At the dielectric-dependent r2SCAN hybrid on r2SCAN geometries level, Si-site Ga at the 90° C-core Shockley partial in SiC (F-43m) (Burgers vector 1/6⟨112⟩, line along ⟨110⟩, glide plane (111), core structure: glide set, with the double-period reconstruction, one defect per 12.3 Å of line) (remark: the same calculation in r2SCAN missed its lab check in Si) shows a defect–dislocation binding energy for q = -1, positive for attraction of 0.55 eV.